Calculated properties

crystal  symmetry  system  method  result
KNa2VO4  I-42m  Ba substituting for Na, 1 in 8  r²SCAN  unit-cell parameter a 5.761 angstrom; c-axis lattice parameter 7.485 angstrom; average nearest-neighbor distance at the 4-coordinate dopant site 2.556 angstrom; lattice volume change on a per-atom basis 4.072 %
RbCl2  P-1  -  HSEsol  computed bandgap 3.72 eV
Fr3IrF6  Fm-3m  (110) surface, 10.2 Å film  r²SCAN  EA 1.61 eV
diplatinum silicide  P31m  Pb atom occupying a Si lattice site (Pb(Si)) (site 1 of 2), on 1 of 9 sublattice sites  r²SCAN  density of states within about 0.4 eV of the Fermi energy 0.173 states/eV per atom